Simulation summary

| crystal | space group | system | functional | remark | result |
|---|---|---|---|---|---|
| atomic H adsorbed on bare diamond(100), with symmetric dimers (2×1) | - | coverage of 0.99 nm⁻² | r2SCAN+rVV10 | - | adsorbate net charge from Bader analysis 0.04 e; ΔE_vac on adsorption -0.28 eV; absolute Hirshfeld spin moment of the adsorbate 0.01 μ_B |
| c-silicon | - | N_Si-Se_Si complex, q = +1, C3v | HSE06 at r2SCAN's lattice | - | average N–Si bond length (3 bonds of the defect N, 64-site supercell) 1.836 Å |
| Ni(CH2CHCH2)(CH2CHCH)_ads on nickel (111) | - | - | RPBE//rev-vdW-DF2 | the same calculation in rev-vdW-DF2 missed its lab check | formation energy E_f with respect to solid nickel and gaseous CH4 and H2 7.50 eV |
| non-crystalline In–Ga–Zn oxide with [In]:[Ga]:[Zn] = 4:2:3 | - | In atom (bonded to 5 O at 2.08 to 2.25 Å), defect-free, melt-quenched sample 5 | r2SCAN with semicore states | such values missed their lab check, which had only other elements; a learned potential made the glass | ¹¹⁵In C_Q 370 MHz |
| (101) surface of α-cristobalite SiO2 with a single-silanol density of 4.9 nm⁻² | - | surface O atom (bonded to 2 Si, and to Mg of the adsorbate; 1.7 Å below the adsorbate-free surface's top heavy atom) beside the adsorbed product of the step O-Mg(C5H5)* + H2O → O-Mg(OH)* + CpH (earlier: MgCp2 binds at O-H and loses Cp as CpH), surface coverage 0.61 nm⁻² | PBEsol ΔSCF on r2SCAN+rVV10 geometries | its lab check passed, but had no case like this; the product may have lower forms | binding energy E_b of the oxygen 1s level with respect to the vacuum level of the surface without adsorbates (calibrated to one measured line) 538.75 eV; E_B(O 1s) − E_B(substrate O 1s) 0.81 eV |
| the product complex of the gas-phase reaction CoCp(CO)2 + C6H5OH → Co(OC6H5)(CO)2 + CpH | - | singlet; second reactant: a molecular model of a phenolic hydroxyl; surface modeled: an oxidised carbon mask, or a resist | ωB97X-D3(BJ) | - | distance between the H and C atoms that become bonded in the reaction 1.10 Å; MBO of the H–C bond that forms in the reaction 0.93 |
| In2O3 in the amorphous state | - | O atom (bonded to 4 In; 2.78 Å from the defect) at an O vacancy (charge +2; the missing O was bonded to 4 In; nearest metals In at 2.2 Å, In at 2.5 Å, In at 2.9 Å, In at 3.0 Å and In at 3.6 Å) | DFT (r2SCAN) | not checked against measurements; a learned potential made the glass; without the cell's charged background, about 0.2 eV higher per unit of positive charge; with the core hole its sign may differ | O 1s BE shift (initial state only) vs. mean O BE of the defect-free film 0.79 eV; initial-state O 1s core-level binding energy shift relative to the same atom in the defect-free structure 0.28 eV |
| the reaction Mo(CH2CHCHCH2)3* → Mo(CH2CHCHCH2)2(CH2CHCHCH)* + H* on Mo(110) | - | - | r2SCAN+rVV10//rev-vdW-DF2 | this method puts whole depositions too far uphill | reaction energy at infinite separation of the adsorbed species -1.37 eV |
| amorphous sp²-bonded BN | - | one Ne atom | r2SCAN on r2SCAN+rVV10 geometries | not checked against measurements; the glass is a bond-switching model; in some cells counted from a lower form of the glass | diffusion energy barrier ΔE_diff (top of the easiest pathway through the glass, with the lowest-energy site as zero), median value for 5 cells 1.79 eV |
| gas-phase dissociative ionization e⁻ + SiMe3(nBu) → SiMe2(nBu)⁺ + CH3 + 2 e⁻ | - | - | B2GP-PLYP-D3(BJ)//ωB97X-D3(BJ) | not checked against measurements | 0 K thermochemical threshold energy 9.60 eV |
| IGZO | P2/m | Se_O center, ordered cation arrangement, at the O site with 1 Ga and 3 In nearest neighbours, mean distance 2.15 Å, net magnetization 1 μB in charge state +3 and 0 μB in charge state +2, metastable structure in charge state +2 | DFT (r2SCAN) | it has rearranged away from the named sites; one charge is never the lowest (negative U); an unsure charge correction; one vibration describes it poorly; one charge would lose its carrier to a band; from an extrapolated curve; such values missed their lab check | Huang–Rhys factor on the q = +3 potential energy surface, starting from the q = +2 structure 49 |
| reactant complex of the gas-phase oxidative addition Ir(C2H4)Cp + NH3 → IrH(C2H4)(NH2)Cp | - | S = 0 | PBE0-D3(BJ)//ωB97X-D3(BJ) | not checked against measurements | ΔH_298 with respect to the isolated reactants -119.7 kJ/mol |